Crystal, Symmetry, Theory, Principal component of the electric field gradient at the bromine site [×10²¹ V/m²], Br-site field-gradient asymmetry parameter, Magnitude of the Br quadrupole coupling constant [MHz], Highest Br NQR frequency [MHz]
C₁₁H₉BrCl₂O₂, No. 2, r²SCAN+rVV10, 73.0, 0.02, 545, 273